Within HISS, oxygen vacancy with 2 incorporated hydrogen atoms near the interface of amorphous Al2O3 on amorphous InGaZn4O7 (1.0 Å from interface 1 on the amorphous InGaZn4O7 side) (remark: one site in one model; one charge is only metastable; the same calculation in HSE06 missed its lab check) is found to have a (+2/+1) charge transition level above the VBM of amorphous InGaZn4O7 of 5.71 eV.
an O vacancy near the interface of amorphous HfO2 on amorphous InGaZn4O7 (5.1 Å into the amorphous InGaZn4O7 from interface 2, at a site bonded to 2 Ga + 2 Zn) was studied in r²SCAN (remark: one site in one model; one charge is only metastable; the glass itself may hold the carrier; the defect moves or rebonds away from this site; a lower structure may be missing; the same calculation in HSE06 missed its lab check), where its (+2/0) charge transition level above the VBM of amorphous InGaZn4O7 equals 2.06 eV.